Calculated properties

hydroxylated monoclinic HfO2(001), with 7.6 bridging OH per nm², then modified (OH replaced by F: 0.9 per nm²), recoil ejection of Hf from the surface, kick along the outward normal to the Hf atom, which has 5 Hf-O and 1 Hf-F bonds to the surface and lies 1.75 Å below the highest atom, 1.06 nm² cell at 0 K by r²SCAN molecular dynamics (remark: not checked against measurements; may be off, as the trajectory didn't conserve energy well; it passes close to another atom; from the kinematics of one elastic head-on hit from behind, so not a sputtering threshold) => minimum He projectile energy E_min for the threshold recoil 198 eV, minimum Ne projectile energy E_min for the threshold recoil 46.5 eV, minimum Ar projectile energy E_min for the threshold recoil 28.4 eV, minimum Kr projectile energy E_min for the threshold recoil 19.5 eV, minimum Xe projectile energy E_min for the threshold recoil 17.4 eV, knock-on threshold (incident electron energy) 782 keV
reaction Ru(C2H5)Cp(CO)2* → Ru(C2H5)Cp(CO)* + CO* on Ru(0001) precovered with 5.0 O per nm², 1.59 nm² cell by harmonic transition-state theory on optB88-vdW//rev-vdW-DF2 (remark: the same calculation in rev-vdW-DF2 missed its lab check on clean surfaces' barriers; may be too fast, as any rise to the separated fragments isn't counted) => decadic logarithm of the forward rate coefficient in s⁻¹ at 200 °C 12.2, decadic logarithm of the forward rate coefficient in s⁻¹ at 300 °C 12.4, decadic logarithm of the forward rate coefficient in s⁻¹ at 400 °C 12.4, log₁₀ of the reaction probability per gas-surface collision at 300 °C, without blocking by the layer 0.0
(01-12) face of α-AlF3 after addition of one AlF3 formula unit, ligand transfer F* + Hacac → acac* + HF, which hands acac to the added Al atom (originally bonded to 5 F), 1.92 nm² cell by RPBE//r²SCAN+rVV10 (remark: r2SCAN+rVV10 missed its lab check on barriers; a higher saddle may lie on the way; a lower path may exist; the barrier may be largely the molecule's release from another site; the saddle may be that of another motion) => transition-state energy relative to the separated reactants 0.50 eV, reverse barrier from the adsorbed products 0.48 eV
OH⁻ attack on a Si(OH)F2-OSiH3 cluster representing SiO2 with Si–O bond rupture in aqueous medium, 4 further explicit waters, etchant at 1 mol/L, associative path by LC-ωPBE-D3(BJ)/SMD//B3LYP-D4 (remark: this method missed its lab check; in ωB97M-V/SMD it lies below a neighboring minimum, so is no barrier from that side) => relative Gibbs energy of TS2 (2 H transfers, 25 °C, separated reactants = 0) 8.5 kJ mol⁻¹
Ni in place of one Ti atom 1.3 Å below the Si-terminated C49-TiSi2(021) surface, axes a < c < b, Ni relaxes off the site by rev-vdW-DF2 (remark: the real surface would probably be partly covered by its own adatoms) => height of Ni relative to the top atomic plane of the clean surface -0.56 Å, off-center displacement of Ni 1.07 Å, minimum Ni–Si interatomic distance 2.26 Å, Bader effective charge of Ni -0.38 e, Δr_max (host atoms) 1.00 Å
vacancy-compensated Sc-doped Pca2₁ HfO2, Sc on 12.5% of cation sites and vacancies on 3.12% of O sites, (001) film at +2% biaxial strain, one quasi-random Hf28Sc4O62 cell, uniform polarization reversal with oxygen crossing the cation planes, through Pbcm by HSE06 on r²SCAN+rVV10 geometries (remark: includes an atom's hop to another site) => theoretical E_g (at the transition state) 4.98 eV
amorphous Al2O3/amorphous InGaZnO4 heterostructure, interstitial O (charge -2; 1.8 Å into the amorphous Al2O3 from the interface; nearest its centre are O at 0.0 Å, Al at 1.8 Å and Al at 1.9 Å) in a stack by PBEsol on HSE06 geometries (remark: atoms' shifts narrowly missed their lab check; one small model of the interface; includes a wider rearrangement of the stack; atoms move off their sites) => defect-induced Al 2p core-level binding-energy shift without final-state effects, for an individual atom 1.8 Å from the defect centre -0.43 eV, defect-induced Al 2p core-level binding-energy shift without final-state effects, for an individual atom 1.9 Å from the defect centre -0.14 eV, defect-induced In 3d core-level binding-energy shift without final-state effects, for an individual atom 2.2 Å from the defect centre -0.04 eV, defect-induced O 1s core-level binding-energy shift without final-state effects, for an individual atom 2.5 Å from the defect centre -0.55 eV, defect-induced O 1s core-level binding-energy shift without final-state effects, for an individual atom 2.6 Å from the defect centre -0.73 eV, defect-induced Al 2p core-level binding-energy shift without final-state effects, for an individual atom 2.7 Å from the defect centre -0.63 eV
reaction Cu(dmap)2* + H* → Cu(dmap)* + Hdmap* on Al-terminated θ-CuAl2(001) precovered with 16.4 H per nm², 1.83 nm² cell, Hdmap: 1-dimethylamino-2-propanol, dmap: 1-dimethylamino-2-propoxide by harmonic transition-state theory on rev-vdW-DF2 (remark: this method missed its lab check on clean surfaces' barriers; the surface itself rearranges; a bond is so stretched that an adsorbate may be little more than its pieces; the layer rearranges into a higher form than its reference, and a lower one may exist; an adsorbed state may be short-lived; it may split as it lands; the barrier may be far too high, as the path may not begin at the reactant's lowest pose; may include a further rebuilding of the surface; may be too fast, as any rise to the separated fragments isn't counted) => log10 of the forward rate coefficient in s⁻¹ per surface site at 200 °C, for unit coverages of the reactants -19.9, log10 of the forward rate coefficient in s⁻¹ per surface site at 300 °C, for unit coverages of the reactants -14.1, log10 of the forward rate coefficient in s⁻¹ per surface site at 400 °C, for unit coverages of the reactants -10.1
the gas-phase oxidative addition TaHCp2 + GeH4 → TaH2(GeH3)Cp2 by PW6B95-D3(BJ)//ωB97X-D3(BJ) (remark: the same calculation in ωB97M-V missed its lab check on transition metals' reaction enthalpies; strong spin-orbit coupling is left out) => ΔH_r(T = 298 K) -167.2 kJ mol⁻¹
α-quartz GeO2, Va_{O}-P_{Ge} pair, charge -1, atom: O with 1 P at 1.48 Å, part of the defect by DFT (r2SCAN) (remark: the vacancy's electrons may be shared out unevenly) => ground-state q_Bader(O) -1.51 e, change in O Bader charge relative to the perfect crystal -0.25 e
formation of Ta(GeH2CH3)(CH3)2Cl2 from Ta(CH3)3Cl2 and GeH2 via gas-phase insertion by CCSD(T)//ωB97X-D3(BJ) (remark: the same calculation in ωB97M-V missed its lab check on transition metals' reaction enthalpies) => ΔH_r(T = 298 K) -175.6 kJ mol⁻¹
Al2O3/Al0.25Ga0.75N(0001) interface with a nearby aluminum vacancy, 4.1 Å into the Al0.25Ga0.75N from interface 2, the N face, (000-1), of Al0.25Ga0.75N against Al2O3, at a site bonded to 4 N by TASK (remark: one site in one model; a metastable level in HSE06; the defect moves or rebonds away from this site; a broken-symmetry spin state; the same calculation in HSE06 missed its lab check) => +2/+1 trap level above the Al0.25Ga0.75N valence band edge 0.03 eV
gaseous SbFCl, name: chlorofluoroantimony by G0W0@ωB97X-D3(BJ)//ωB97X-D3(BJ) (remark: not checked against measurements) => binding energy of occupied level 7 counted down from the HOMO, degenerate levels counted once 14.7 eV, binding energy of occupied level 8 counted down from the HOMO, degenerate levels counted once 14.7 eV, binding energy of occupied level 9 counted down from the HOMO, degenerate levels counted once 15.0 eV, binding energy of occupied level 10 counted down from the HOMO, degenerate levels counted once 15.0 eV, binding energy of occupied level 11 counted down from the HOMO, degenerate levels counted once 18.2 eV, binding energy of occupied level 12 counted down from the HOMO, degenerate levels counted once 18.8 eV
InP [F-43m], Ga on P's site at the P core of the 30° Shockley partial, Burgers vector 1/6⟨112⟩, line along ⟨110⟩, glide plane (111), core structure: glide set, with its core atoms paired along the line, one defect per 16.7 Å of line by HSE06 on r²SCAN geometries (remark: the same calculation in r2SCAN missed its lab check in Si) => defect–dislocation interaction energy, attraction counted as positive, Fermi energy 0.55 eV above the valence band edge 1.41 eV, defect–dislocation interaction energy, attraction counted as positive, Fermi energy 1.29 eV above the valence band edge 1.25 eV
reaction Ru(chd)(CO)3* → Ru(chd)(CO)2* + CO* on Al-terminated RuAl(100) precovered with 14.9 Al per nm², 1.61 nm² cell, chd: 1,3-cyclohexadiene by harmonic transition-state theory on rev-vdW-DF2 (remark: this method missed its lab check on clean surfaces' barriers; the saddle has no imaginary mode on a rigid slab; the layer is metastable; may be too fast, as any rise to the separated fragments isn't counted) => reactive sticking coefficient at 300 °C (log10) 0.0
Ta4N3 [I4/mmm], diffusion of interstitial C, on the way C takes a site of N and pushes that atom out by r²SCAN+rVV10 on rescaled r²SCAN geometries (remark: not checked against measurements; a lower path may have been missed) => migration energy for three-dimensional diffusion excluding zero-point energy 4.68 eV, migration energy E_m for three-dimensional diffusion including r2SCAN ZPE 4.65 eV
oxygen vacancy (V_O) in a-SnO2, mean over sites, Fermi level at the conduction band minimum, against ½O2 by DFT (r2SCAN) (remark: a learned potential made the glass; not checked against measurements) => formation energy at charge +2 1.53 eV
rock-salt GaN co-doped with 25 at.% Mg and 8.33 at.% Mo (cation basis), stress-free, one quasi-random Ga32Mg12Mo4N48 cell by DFT-PBEsol (remark: not checked against measurements) => unit-cell parameter a 4.274 Å
clean Si(001)-2×1, strained by +3.0% in its plane, neutral C atom on Si's site, 2.51 nm² cell by r²SCAN+rVV10 (remark: a bare dimer is flat rather than buckled in some state; its k-points omit Γ, so the gap may be too wide; on this stretched face a flat dimer may be lower) => theoretical gap of the thin slab with its surface states (with C in the third atomic layer (between the dimer rows)) 0.33 eV, theoretical gap of the thin slab with its surface states (with C in the third atomic layer (under a dimer row)) 0.27 eV
zinc-blende SiGe [F-43m], Tc on Si's site, an ordered alloy, charge 0, spin 1/2, about D2d symmetry, nucleus: Tc with 4 Ge at 2.42 to 2.43 Å, part of the defect and with the most spin by hybrid DFT (HSE06) (remark: not checked against measurements) => quadrupole coupling constant C_Q of ⁹⁹Tc -37.3 MHz, η_Q 0.00
MoO2Cl2 on wurtzite ZnO(0001) fluorinated with 5.6 nm⁻² bridging F, coverage 0.92 per nm², intact by ωB97M-V//r²SCAN+rVV10 (remark: not checked against measurements; the slab has an unscreened polarization field; a bond of the surface opens) => adsorption energy E_ads (negative = exothermic) -2.08 eV
the aqueous cleavage of the Si-N bond of Si(NH2)F2-NHSiH3 (a cluster model of silicon nitride) by HF with H3PO4, 3 further explicit waters, etchant at 1 mol/L, its parts already together, an alternative to the lowest path found, associative path by PBE0-D3(BJ)/SMD//B3LYP-D4 (remark: this method missed its lab check; ωB97M-V's Si-N barriers are far below those from measured etch rates) => activation free energy at 25 °C (largest rise from the reactants or any earlier minimum) 82.3 kJ mol⁻¹
Cu single adatom on one-layer WS2, 1.5% biaxial stretch by transition-state theory on HSE06//r²SCAN+rVV10 with r²SCAN+rVV10's prefactor (remark: the same calculation in r2SCAN+rVV10 missed its lab check on barriers; only a scale, as the barrier is under 3 kT) => jump rate per path along the easiest diffusion direction at 250 °C 2.3e+11 s⁻¹, jump rate per path along the easiest diffusion direction at 400 °C 4.5e+11 s⁻¹
antiparallel bilayer of GaSe-type AlS on PtS2 sliding from AbC AccA to AbC BaaB stacking, sites lettered from the bottom, anions in capitals, strained to a common lattice by DFT (LDA) (remark: not checked against measurements) => theoretical interfacial shear strength for sliding out of AbC AccA stacking 484 MPa